the study of doping limits (r2SCAN, against HSE06's band edges) predicts that LaAgCdAs2 [No. 156] has an n-type Fermi-level limit below E_C of 0.407 eV and an E_F − E_V at the p-type doping limit of 0.12 eV.
the study of doping limits (r2SCAN, against HSE06's band edges) gives Sr2CdAs2 [No. 36] an n-type Fermi-level limit below E_C of -0.30 eV and an E_F − E_V at the p-type doping limit of -0.10 eV.
the study of doping limits (r2SCAN+rVV10, against HSE06's band edges) predicts that Nd2TeS2 [No. 164] has an n-type Fermi-level limit below E_C of -0.38 eV, an E_F − E_V at the p-type doping limit of 0.35 eV and a max(n-type doping limit below CBM, p-type doping limit above VBM) of 0.35 eV.
the study of doping limits (r2SCAN, against HSE06's band edges) gives YScO3 [No. 73] an n-type Fermi-level limit below E_C of -0.03 eV.
the study of doping limits (r2SCAN+rVV10, against HSE06's band edges) gives Cu2CdGeTe3Se [No. 8] an n-type Fermi-level limit below E_C of 0.21 eV, an E_F − E_V at the p-type doping limit of -0.15 eV and a minimum of the electron and hole doping limits of -0.15 eV.
the study of doping limits (r2SCAN+rVV10, against HSE06's band edges) predicts that BiSbTe3 [No. 10] has an n-type Fermi-level limit below E_C of 0.11 eV and an E_F − E_V at the p-type doping limit of -0.32 eV.
the study of doping limits (r2SCAN+rVV10, against HSE06's band edges) gives ZnInAsTe [R3m] an n-type Fermi-level limit below E_C of -0.10 eV, an E_F − E_V at the p-type doping limit of 0.06 eV and a minimum of the electron and hole doping limits of -0.10 eV.
the study of doping limits (r2SCAN, against HSE06's band edges) predicts that Ba2Ga6O11 [Pnnm] has an n-type Fermi-level limit below E_C of 0.02 eV and an E_F − E_V at the p-type doping limit of 1.07 eV.
the study of doping limits (r2SCAN, against HSE06's band edges) predicts that HgGa4As4S [R3m] has an n-type Fermi-level limit below E_C of -0.08 eV, an E_F − E_V at the p-type doping limit of 0.63 eV and a minimum of the electron and hole doping limits of -0.08 eV.
the study of doping limits (r2SCAN+rVV10, against HSE06's band edges) gives Hg2ZnTe3 [No. 9] an n-type Fermi-level limit below E_C of -0.20 eV and an E_F − E_V at the p-type doping limit of -0.47 eV.
the study of doping limits (r2SCAN+rVV10, against HSE06's band edges) gives Cd3BeS4 [No. 121] an n-type Fermi-level limit below E_C of -0.28 eV and an E_F − E_V at the p-type doping limit of 0.00 eV.
the study of doping limits (r2SCAN, against HSE06's band edges) predicts that double perovskite Sr2AlSbO6 has an n-type Fermi-level limit below E_C of 0.84 eV, an E_F − E_V at the p-type doping limit of 0.84 eV and a minimum of the electron and hole doping limits of 0.84 eV.
the study of doping limits (r2SCAN+rVV10, against HSE06's band edges) gives BeGeAs2 [No. 122] an n-type Fermi-level limit below E_C of 0.134 eV and an E_F − E_V at the p-type doping limit of -0.47 eV.
the study of doping limits (r2SCAN, against HSE06's band edges) gives Mg3BiSb [No. 156] an n-type Fermi-level limit below E_C of -0.377 eV.
the study of doping limits (r2SCAN+rVV10, against HSE06's band edges) gives wurtzite-derived MgGeN2 an n-type Fermi-level limit below E_C of 0.636 eV and an E_F − E_V at the p-type doping limit of 1.13 eV.
the study of doping limits (r2SCAN+rVV10, against HSE06's band edges) gives ilmenite-type TiSnO3 an n-type Fermi-level limit below E_C of 0.42 eV and an E_F − E_V at the p-type doping limit of -0.12 eV.
the study of doping limits (r2SCAN, against HSE06's band edges) predicts that YInN2 [No. 33] has an n-type Fermi-level limit below E_C of -1.02 eV and an E_F − E_V at the p-type doping limit of 0.68 eV.
the study of doping limits (r2SCAN, against HSE06's band edges) gives TiSn9O20 [C2/m] an n-type Fermi-level limit below E_C of -1.54 eV and an E_F − E_V at the p-type doping limit of 0.83 eV.
the study of doping limits (r2SCAN, against HSE06's band edges) gives Al2GeSe [No. 122] an n-type Fermi-level limit below E_C of 0.29 eV, an E_F − E_V at the p-type doping limit of 0.37 eV and a minimum of the electron and hole doping limits of 0.29 eV.
the study of doping limits (r2SCAN, against HSE06's band edges) predicts that CaB2C6 [Fmm2] has an n-type Fermi-level limit below E_C of -0.59 eV, an E_F − E_V at the p-type doping limit of 0.50 eV and a max(n-type doping limit below CBM, p-type doping limit above VBM) of 0.50 eV.
the study of doping limits (r2SCAN+rVV10, against HSE06's band edges) gives TlBiP2S6 [No. 4] an n-type Fermi-level limit below E_C of 0.88 eV and an E_F − E_V at the p-type doping limit of 0.59 eV.
the study of doping limits (r2SCAN, against HSE06's band edges) predicts that cubic spinel ZnIn2O4 has an n-type Fermi-level limit below E_C of -0.90 eV, an E_F − E_V at the p-type doping limit of 2.04 eV and a minimum of the electron and hole doping limits of -0.90 eV.
the study of doping limits (r2SCAN, against HSE06's band edges) predicts that Ag2ZnSiTe4 [No. 82] has an n-type Fermi-level limit below E_C of 0.76 eV and an E_F − E_V at the p-type doping limit of -0.05 eV.
the study of doping limits (r2SCAN, against HSE06's band edges) gives GaAl2P3 [No. 9] an n-type Fermi-level limit below E_C of -0.58 eV, an E_F − E_V at the p-type doping limit of -0.19 eV and a max(n-type doping limit below CBM, p-type doping limit above VBM) of -0.19 eV.
the study of doping limits (r2SCAN+rVV10, against HSE06's band edges) predicts that CuAu-ordered Ga2AsP [P-4m2] has an n-type Fermi-level limit below E_C of -0.06 eV, an E_F − E_V at the p-type doping limit of -0.80 eV and a minimum of the electron and hole doping limits of -0.80 eV.
the study of doping limits (r2SCAN+rVV10, against HSE06's band edges) gives K2Cu2SnTe4 [No. 42] an n-type Fermi-level limit below E_C of 0.09 eV and an E_F − E_V at the p-type doping limit of 0.26 eV.
the study of doping limits (r2SCAN+rVV10, against HSE06's band edges) gives B4 MgSe an n-type Fermi-level limit below E_C of -0.62 eV and an E_F − E_V at the p-type doping limit of 0.31 eV.
the study of doping limits (r2SCAN, against HSE06's band edges) gives TiSi2O6 [No. 15] an n-type Fermi-level limit below E_C of -1.03 eV and an E_F − E_V at the p-type doping limit of 1.35 eV.
the study of doping limits (r2SCAN+rVV10, against HSE06's band edges) predicts that InSbS3 [Pnma] has an n-type Fermi-level limit below E_C of 0.21 eV, an E_F − E_V at the p-type doping limit of 0.77 eV and a minimum of the electron and hole doping limits of 0.21 eV.
the study of doping limits (r2SCAN+rVV10, against HSE06's band edges) predicts that HoBiTe3 [R3m] has an n-type Fermi-level limit below E_C of 0.47 eV and an E_F − E_V at the p-type doping limit of -0.07 eV.
the study of doping limits (r2SCAN, against HSE06's band edges) gives cubic Sc2O3 [No. 206] an n-type Fermi-level limit below E_C of -0.29 eV and an E_F − E_V at the p-type doping limit of 0.75 eV.
the study of doping limits (r2SCAN, against HSE06's band edges) gives Zn2GeS4 [I-42m] an n-type Fermi-level limit below E_C of 0.96 eV and an E_F − E_V at the p-type doping limit of 0.79 eV.